First-principles data

## [Si(C3H2O4)(OH)4]²⁻(aq), trigonal bipyramidal, singlet, ligand bound by 1 carboxyl O; ligand, in any protonation state: malonate
ωB97M-V/SMD//B3LYP-D4 with no outer waters results
intrinsic atomic orbital (IAO) charge of the Si atom: 1.87 e
intrinsic atomic orbital charge on the malonate ligand: -1.61 e
average net charge per OH⁻ ligand from IAO population analysis: -0.56 e
IAO charge on the most positive H: 0.402 e

## aqueous [Si(C3H5O3)(OH)3], tetrahedral, singlet, ligand bound by 1 alcohol O, protonated at carboxyl O; ligand, in any protonation state: L-lactate
ωB97M-V/SMD//B3LYP-D4 with no outer waters results
intrinsic atomic orbital (IAO) charge of the Si atom: 1.96 e
intrinsic atomic orbital charge on the L-lactate ligand: -0.47 e
average net charge per OH⁻ ligand from IAO population analysis: -0.49 e
IAO charge on the most positive H: 0.434 e